DFT results

Crystal	Method	Remark	Formation energy when neutral (from N2 gas, H2 gas and solid Se) [eV]
NH3 on Se's site in free-standing monolayer 2H-WSe2	HSE06 hybrid DFT	the same atoms are lower as another defect; not checked against measurements	2.04